Calculations on Ru at the bcc Mo Σ9 (221)[1-10] symmetric tilt GB (one solute atom per 0.89 nm²) with PBEsol (remark: the same calculation in r2SCAN missed its lab check) yield a minimum segregation energy over all sites, relative to a substitutional site in bulk Mo (negative if bound) of -1.34 eV.